According to mBEEF, a neutral missing Sb atom (v_Sb) in AuAgSb (space group F-43m, no. 216) (24-atom host supercell, chemical potentials taken from the elemental phases) (remark: doubtful: it includes the strain energy of another functional's geometry) has a defect formation energy of 1.6 eV.
At the r²SCAN level, a neutral Te-on-Si antisite in Sc8Si3Te4Se (space group R-3m) (32-atom cell) shows a density of states within about 0.4 eV of the Fermi level of 0.403 states/eV per atom.
According to HSE, VPt₂Pd₆ (100) (space group Fmmm, no. 69) (7.7 Å slab) has a density of states within about 0.2 eV of the Fermi level of 0.667 states/eV per atom.
According to r²SCAN, a neutral Mg antisite on the Ag site (Mg_Ag) in Ba₄MgAg₂ (space group P6₃/mmc, no. 194) (simulation box of 42 atoms) has a density of states within about 0.4 eV of the Fermi level of 0.924 states/eV per atom.
According to LDA, C replacing N (C_N) in CaSnN₂ (space group I-42d, no. 122) (1 out of 16) has a substitution energy of 4.2 eV.
According to LDA, NaAgTeI₆ (space group R3, no. 146) (remark: doubtful: it includes the strain energy of another functional's geometry) has an energy of mixing from Ag2TeI6 and Na2TeI6 in the R-3 structure of 3.832 meV/atom.
At the r²SCAN level, La₂Cu₂O₅ (space group C2/m, no. 12) shows a density of states within about 0.2 eV of the Fermi level of 0.260 states/eV per atom.
According to PET-MAD-S 1.6 (machine-learned potential), Hf₂N₂Se (010) (space group Immm, no. 71) (12.3 Å slab) has a surface energy of 1.0 J/m2.